First-principles data

compound & space group & case & method & remark & result \\
\hline
WRuO4 & No. 65 & - & PET-MAD-S 1.6 (machine-learned potential) & - & Voigt–Reuss–Hill shear modulus 96.12 GPa; E_VRH 253.6 GPa \\
thortveitite-type Cu2P2O7(110) slab & - & 5.2-Å-thick slab & r2SCAN & - & maximum site-projected spin moment 0.656 μ_B \\
LiBiCl4 & No. 12 & 2D sheet, 2-layer & RPBE+D3 & - & calculated E_g (direct) 3.234 eV \\
W2GeSi3 & Fdd2 & Ga substituting for Si (next to 3 Ge, 2 Si and 5 W), 1 in 12 & PET-OMat-S (machine-learned potential) & - & substitution energy E_sub 0.53 eV \\
alpha-SnO & - & Ga atom occupying a Sn lattice site (GaSn), biaxial ε_∥ = -0.75% on (001), doping level 1/16 & vdW-DF-C09 & doubtful: it includes the strain energy of another functional's geometry & substitution energy E_sub 0.46 eV \\
Ag3SnP7(010) slab & No. 11 & 11.0-Å-thick slab & PBEsol & - & EA 4.95 eV \\
Sb3N5(001) slab & No. 63 & 5.2-Å-thick slab & PBE & doubtful: it includes the strain energy of another functional's geometry & surface energy 1.52 J/m^2 \\
WMoN & I41md & (110) surface, 4.5 Å film & MACE-MPA-0 (machine-learned potential) & - & surface energy 2.27 J/m^2 \\